DFT results

Zn3Mg2S5 (space group Imm2, no. 44) by PBEsol+U -> volume 19.9 Å³/atom
PtCu3 (space group C2/m) by r2SCAN+SOC -> volume 12.6 Å³/atom